Ga2Al3PSb4 in C2 was studied in HSE, where its density equals 4.502 g/cc, its average nearest-neighbor distance equals 2.588 Å and its average distance d_avg from Sb to the 4 nearest atoms equals 2.642 Å.
Within HSE, a neutral missing rhodium atom (v_Rh) in tetragonal In5ZnRh2 in P42/m (32-atom cell, μi = μi(pure element)) (remark: doubtful: it includes the strain energy of another functional's geometry) is found to have a defect formation energy of 2.34 eV.